Computed values

We ran r2SCAN+rVV10 on GaI<sub>6</sub>U [C2/m] and found that its m*<sub>DOS</sub>,h is 3.0 m₀, its N<sub>v</sub> at 300 K is 1.3e+20 cm⁻³ and its spacing between the uppermost valence band and the next one of like spin is 0.13 eV.

We ran r2SCAN+rVV10 on CsHI [Immm] and found that its cell volume per atom is 41.9 Å³/atom.

We ran r2SCAN+U on O<sub>6</sub>Sr<sub>3</sub>Ti<sub>2</sub> [Immm] and found that its mean Bader charge on strontium atoms is 1.56 e, its mean Bader charge on titanium atoms is 1.90 e and its mean Bader charge on oxygen atoms is -1.42 e.

When CrMo<sub>3</sub>Ta<sub>4</sub> [P4/mmm] is calculated with DFT-r2SCAN, the interband imaginary permittivity ε″ at 3 eV is 21 and the interband imaginary permittivity ε″ at 5 eV is 18.